First-principles data

- tetragonal Fe5GaSi2 (space group I4/mmm): PET-OMat-S (machine-learned potential) formation energy from the elements -0.3 eV/atom
- cubic Cu3AsS4 (space group P-43m), uniaxial strain ∥ [001]: +3%: MACE-MPA-0 (machine-learned potential) strain-induced change in total energy 1.901 meV per atom, σ (uniaxial, tension positive) 1.119 GPa